Computed values

r2SCAN+rVV10 predicts that orthorhombic Ba1 Pd1 Sr2 (Cmcm, No. 63) has a Ba 5d PDOS at EF (states/eV/Ba atom) of 0.66, a Sr 4d PDOS at EF (states/eV/Sr atom) of 0.43 and a Pd 4d PDOS at EF (states/eV/Pd atom) of 0.053. r²SCAN predicts that orthorhombic Al1 Lu1 (Pbcm, No. 57) has a volume per atom of 21.8 Å³ per atom. r²SCAN gives orthorhombic ordered Hf₀.₅Zr₂.₅Al (Pbam, No. 55) an imaginary part of the dielectric constant due to interband transitions at 3 eV of 14 and an imaginary part of the dielectric constant due to interband transitions at 5 eV of 5.9. r2SCAN shifted to the HSE06 gap + spin-orbit coupling predicts that trigonal F6 Hg1 Ir1 Rb1 (P312, No. 149) has an ordinary refractive index at 589 nm of 2.47 and a RI at 589 nm (along c) of 1.56. r2SCAN+rVV10 gives trigonal Mo1 Se2 Te4 W2 (P3m1, No. 156) a W 5d electron count per atom (filled states) of 5.1, a band center ε_5d − E_VBM of occupied W states of -2.90 eV, a Mo 4d electron count per atom (filled states) of 5.5, a band center ε_4d − E_VBM of occupied Mo states of -2.37 eV, a Te 5s electron count per atom (filled states) of 1.8 and a band center ε_5s − E_VBM of occupied Te states of -11.39 eV. r²SCAN gives CaIrO3-type alumina (Cmcm, No. 63) (remark: elastically unstable) an elastic modulus c44 of 59.3 GPa, an elastic modulus c55 of -56.1 GPa and an elastic modulus c66 of -53.4 GPa. r²SCAN gives orthorhombic Cu1 S1 Sc1 Se2 Sr1 (Cmcm, No. 63) an electron effective mass m* of 0.68 mₑ. r2SCAN+rVV10 gives monoclinic Sb1 Se6 Ti2 (C2/m, No. 12) an imaginary part of the dielectric constant due to interband transitions at 3 eV of 7.0 and an imaginary part of the dielectric constant due to interband transitions at 5 eV of 12. r²SCAN predicts that trigonal Ca1 Cu8 Sn3 (P3m1, No. 156) has a maximum ρλ over the transport axes of 20.6 ×10⁻¹⁶ Ω m². HSE06 predicts that orthorhombic CaCl₂·2H₂O (Pbcn, No. 60) has a calculated energy gap of 6.88 eV. HSE06 predicts that orthorhombic Bi2 Ca1 Cd1 Sr1 (Cmc2₁, No. 36) has a calculated energy gap of 0.40 eV. r²SCAN gives monoclinic Cr1 Ni6 Pt2 (C2/m, No. 12) a Cr-site μ_spin magnitude (incl. SOC) of 2.64 μB, a Pt-site μ_spin magnitude (incl. SOC) of 0.20 μB and a net spin moment with SOC of 7.47 μB per formula unit. r²SCAN predicts that monoclinic P1 Pt1 Si1 (P2₁, No. 4) has a heat of formation of -0.60 eV atom⁻¹. r²SCAN predicts that monoclinic Ba2 Ce1 N4 Th1 (P2/m, No. 10) has a thorium electric field gradient (Vzz) of 43.7 ×10²¹ V/m², a (Vxx − Vyy)/Vzz at the Th site of 0.07, a Th NQCC (absolute value) of 3283 MHz and a highest nuclear quadrupole resonance frequency of thorium of 984 MHz. r²SCAN predicts that Hf3Ni2Ru (P4/mmm) has a Hf 5d PDOS at EF (states/eV/Hf atom) of 0.63, a Ni 3d PDOS at EF (states/eV/Ni atom) of 0.50 and a Ru 4d PDOS at EF (states/eV/Ru atom) of 0.29. r²SCAN gives tetragonal Al2 Co1 Cu1 Ir2 Ti2 (P4̄m2, No. 115) a Co NQCC (absolute value) of 0.914 MHz, a highest nuclear quadrupole resonance frequency of cobalt of 0.196 MHz, a copper electric field gradient (Vzz) of -0.32 ×10²¹ V/m², a (Vxx − Vyy)/Vzz at the Cu site of 0.00, a Cu NQCC (absolute value) of 1.71 MHz and a highest nuclear quadrupole resonance frequency of copper of 0.857 MHz.